Calculated properties

- InGaZnO<sub>4</sub> (amorphous, low density, 5.53 g/cm³), Zn atom (bonded to 5 O at 1.90 to 2.18 Å), defect-free, quenched sample 6: r2SCAN with semicore states (remark: such values missed their lab check; a learned potential made the glass) ⁶⁷Zn NMR quadrupolar coupling parameter C_Q -10.8 MHz
- amorphous In-Ga-Zn-O (In:Ga:Zn = 1:3:6), Zn atom (bonded to 4 O; 3.95 Å from the defect) at an O vacancy (charge 0; the missing O was bonded to 2 Ga and 1 Zn; nearest metals Ga at 1.3 Å, Ga at 1.7 Å, Zn at 2.3 Å, Ga at 3.1 Å and Zn at 3.1 Å): LAK on r2SCAN geometries (remark: such values missed their lab check; a learned potential made the glass) ⁶⁷Zn NMR quadrupolar coupling parameter C_Q 20.9 MHz
- amorphous ternary oxide containing indium and zinc in a mole ratio of 1 to 3, Zn atom (bonded to 4 O at 1.88 to 2.02 Å), defect-free, quenched sample 1: HSE06 on r2SCAN geometries (remark: such values missed their lab check; a learned potential made the glass) ⁶⁷Zn NMR quadrupolar coupling parameter C_Q -16.1 MHz
- amorphous ternary oxide containing gallium and zinc in a mole ratio of 1 to 1, Zn atom (bonded to 4 O; 3.59 Å from the defect) at an O vacancy (charge 0; the missing O was bonded to 2 Ga and 1 Zn; nearest metals Ga at 1.4 Å, Zn at 1.8 Å, Ga at 2.1 Å, Ga at 3.3 Å and Zn at 3.3 Å): DFT-r2SCAN (remark: such values missed their lab check; a learned potential made the glass) ⁶⁷Zn NMR quadrupolar coupling parameter C_Q 24.9 MHz, electric-field-gradient (EFG) asymmetry η 0.54
- amorphous In-Ga-Zn-O (In:Ga:Zn = 1:1:2), Zn atom (bonded to 4 O; 3.59 Å from the defect) at interstitial H (charge +1; as a hydroxyl; nearest metals Zn at 2.3 Å, Zn at 2.5 Å, Ga at 2.5 Å, In at 2.9 Å and Ga at 3.0 Å): DFT-r2SCAN (remark: such values missed their lab check; a learned potential made the glass; the sign means little, as η is near 1) ⁶⁷Zn NMR quadrupolar coupling parameter C_Q -23.0 MHz, electric-field-gradient (EFG) asymmetry η 0.99